First-principles data

PET-OMat-S (machine-learned potential) gives CoFe6 (C2/m) (under uniaxial strain of -1% in the [001] direction) a strain energy of 0.878 meV atom⁻¹ and a uniaxial stress (+ tensile, − compressive) of -2.536 GPa. GFN1-xTB (tight binding) gives 2H-WSe2 (P6_3/mmc) (+3.6% biaxial strain parallel to (0001)) a strain energy of 28.83 meV atom⁻¹ and an average in-plane stress (σ_xx + σ_yy)/2 (tensile > 0) of 6.442 GPa. DFT (PBEsol) gives TlCsP2S6 (Imm2) (+2.4% biaxial strain parallel to (100)) a strain energy of 2.280 meV atom⁻¹ and an average in-plane stress (σ_xx + σ_yy)/2 (tensile > 0) of 0.601 GPa. Stillinger-Weber (force field) predicts that an isolated sheet of WS2 (isotropic in-plane strain of +4%) has a strain energy of 39.71 meV atom⁻¹ and an average in-plane stress (tensile positive) of 5.160 N/m. rigid-ion Morse (force field) gives Sn2GeSiO8 (Cmmm) (+2.4% uniaxial strain along [001]) a strain energy of 6.036 meV atom⁻¹ and a uniaxial stress (+ tensile, − compressive) of 7.676 GPa. PET-MAD-S 1.6 (machine-learned potential) gives Zn2HgCdS4 (P3m1) (+2% biaxial strain parallel to (0001)) a strain energy of 5.747 meV atom⁻¹ and an average in-plane stress (σ_xx + σ_yy)/2 (tensile > 0) of 1.994 GPa. DFT (PBE) predicts that ZrHfSe4 (Pc) ((010) plane strained biaxially by +2%, remaining dimensions unchanged) has a strain energy of 8.784 meV atom⁻¹ and an average in-plane stress (σ_xx + σ_yy)/2 (tensile > 0) of 3.053 GPa. DFT (PBEsol) predicts that Sn3Ge4Si3 (Cm) (+2% biaxial strain parallel to (11-20)) has a strain energy of 7.418 meV atom⁻¹ and an average in-plane stress (σ_xx + σ_yy)/2 (tensile > 0) of 2.289 GPa. MACE-MPA-0 (machine-learned potential) gives Mn3S4 (Fd-3m) ((111) plane strained biaxially by +3.6%, remaining dimensions unchanged) a strain energy of 8.662 meV atom⁻¹ and an average in-plane stress (σ_xx + σ_yy)/2 (tensile > 0) of 1.902 GPa. PET-OMAD-S (machine-learned potential) gives oP10-FeB4 (+1.5% biaxial strain parallel to (010)) a strain energy of 4.730 meV atom⁻¹ and an average in-plane stress (σ_xx + σ_yy)/2 (tensile > 0) of 7.048 GPa. MEAM (force field) gives Fe2Mn (C2/m) (+0.75% biaxial strain parallel to (001)) a strain energy of 0.636 meV atom⁻¹ and an average in-plane stress (σ_xx + σ_yy)/2 (tensile > 0) of 1.095 GPa. MACE-MPA-0 (machine-learned potential) predicts that Cr3SnO8 (C2/m) (+2.25% biaxial strain in the (001) plane, other dimensions held) has a strain energy of 12.87 meV atom⁻¹ and an average in-plane stress (σ_xx + σ_yy)/2 (tensile > 0) of 8.094 GPa. PET-MAD-S 1.6 (machine-learned potential) predicts that NbTaCN (P3m1) (-1.2% biaxial strain parallel to (10-10)) has a strain energy of 3.279 meV atom⁻¹ and an average in-plane stress (σ_xx + σ_yy)/2 (tensile > 0) of -3.245 GPa. EAM (force field) predicts that Cu7Mo6 (R-3m) (+3% biaxial strain parallel to (0001)) has a strain energy of 25.99 meV atom⁻¹ and an average in-plane stress (σ_xx + σ_yy)/2 (tensile > 0) of 9.709 GPa. DFT (PBEsol) gives Sn2SiGe3 (P3m1) (-0.75% biaxial strain parallel to (0001)) a strain energy of 1.619 meV atom⁻¹ and an average in-plane stress (σ_xx + σ_yy)/2 (tensile > 0) of -1.169 GPa. PET-OMat-S (machine-learned potential) predicts that Sn3Cu2Ni6Pd (P-3m1) (-4.5% biaxial strain parallel to (0001)) has a strain energy of 54.99 meV atom⁻¹ and an average in-plane stress (σ_xx + σ_yy)/2 (tensile > 0) of -14.56 GPa. MEAM (force field) predicts that fcc Co (under uniaxial strain of +0.5% in the [111] direction) has a strain energy of 0.238 meV atom⁻¹ and a uniaxial stress (+ tensile, − compressive) of 1.378 GPa. DFT (PBE) predicts that Ge3SiO8 (P2) (-0.5% biaxial strain in the (001) plane) has a strain energy of 0.732 meV atom⁻¹ and an average in-plane stress (σ_xx + σ_yy)/2 (tensile > 0) of -2.205 GPa. PET-OMat-S (machine-learned potential) gives Al2AsSb (Cm) (-0.8% biaxial strain parallel to (100)) a strain energy of 1.510 meV atom⁻¹ and an average in-plane stress (σ_xx + σ_yy)/2 (tensile > 0) of -1.091 GPa. PET-OMAD-S (machine-learned potential) predicts that Si7C (P-43m) (under uniaxial strain of +3% in the [001] direction, other dimensions fixed) has a strain energy of 8.003 meV atom⁻¹ and a uniaxial stress (+ tensile, − compressive) of 4.929 GPa. DFT (PBEsol) gives In7PAs6 (R3) (-1.5% biaxial strain parallel to (11-20)) a strain energy of 4.066 meV atom⁻¹ and an average in-plane stress (σ_xx + σ_yy)/2 (tensile > 0) of -1.604 GPa. MACE-MPA-0 (machine-learned potential) gives PbSnGe2 (P-4m2) (under uniaxial strain of +1.5% in the [100] direction) a strain energy of 0.862 meV atom⁻¹ and a uniaxial stress (+ tensile, − compressive) of 0.596 GPa. MACE-MPA-0 (machine-learned potential) predicts that NbTaAsP (Imm2) (-1% biaxial strain parallel to (001)) has a strain energy of 4.138 meV atom⁻¹ and an average in-plane stress (σ_xx + σ_yy)/2 (tensile > 0) of -4.096 GPa. PET-OMat-S (machine-learned potential) gives Si3CSn2 (P3m1) (+1.5% biaxial strain parallel to (0001)) a strain energy of 4.326 meV atom⁻¹ and an average in-plane stress (σ_xx + σ_yy)/2 (tensile > 0) of 2.136 GPa.